Calculated properties

* aluminium nitride, Sc at the Al position next to Zr at the Al position (ScAl–ZrAl), charge 0, spin 1/2, about C1 symmetry, nucleus: N with 2 Al at 1.83 to 1.84 Å, 1 Zr at 2.04 Å and 1 Sc at 2.06 Å, 2.04 Å from the atom with the most spin: DD-PBE0 on HSE06 geometries ¹⁴N isotropic hyperfine coupling constant -1.10 MHz, ¹⁴N anisotropic hyperfine constant b (A∥ = a + 2b) 1.96 MHz, ¹⁴N nuclear quadrupole coupling constant 0.91 MHz, ∫(ρ↑ − ρ↓) dV over the atom's Voronoi cell 0.051 electrons
* h-BN [P63/mmc], Be on B's site next to a vacancy of N, at the measured lattice, charge +1, spin 1/2, about Cs symmetry, nucleus: N with 3 B at 1.38 to 1.48 Å, 1.38 Å from the atom with the most spin, mean of 2 alike, the higher in isotropic coupling's size of 2 such: r²SCAN on HSE06 geometries (remark: this charge is never the stable one; in a test radical the isotropic part was over 25% off the all-electron value) ¹⁴N isotropic hyperfine coupling constant 8.20 MHz, ¹⁴N anisotropic hyperfine constant b (A∥ = a + 2b) 2.29 MHz